PBEsol predicts that a neutral missing Ta atom (V_Ta) in ordered Ta0.5Nb0.5W [P2/m] (32-atom host supercell, chemical potentials taken from the elemental phases) has a formation enthalpy of 3.90 eV.
LDA predicts that a (010) slab of In2Ga2AlP5 [Imm2] (film 4.0 angstroms in thickness) has a VBM depth below vacuum of 5.57 eV.
PBEsol gives AuP2I [Pmma] a volume of 23.5 Å³/atom.
LDA gives a sheet of Nb2S3Te [Pmn21] (4 layers) a D(E) averaged from about 0.2 eV below to about 0.2 eV above E_F of 0.764 states/eV per atom.
PBE gives a Bi dopant on a vanadium site (Bi_V) in tetragonal rutile vanadium(IV) oxide (25% Bi-doped, under +2.4% (001) epitaxial strain) a D(E) averaged from about 0.4 eV below to about 0.4 eV above E_F of 0.426 states/eV per atom, a spin polarization near the Fermi level of 81.12 %, a total spin moment m_s of the cell of 2.02 Bohr magnetons and a largest single-site spin moment (m_max) of 0.893 Bohr magnetons.
PBE gives a neutral As vacancy (site 2 of 2) in Ga2AlAsSb2 [Cm] (36-atom cell, from the pure elements) (remark: doubtful) a formation enthalpy of 2.81 eV.
GFN1-xTB (tight binding) gives a Bi dopant on a Ti site (Bi_Ti) in a sheet of titanium(IV) selenide (Bi doping level: 25%) a D(E) averaged from about 0.4 eV below to about 0.4 eV above E_F of 1.103 states/eV per atom.
PBEsol predicts that a (110) slab of L10 NiFe [P4/mmm] (film 8.7 angstroms in thickness) has a net spin moment of 1.69 Bohr magnetons per atom.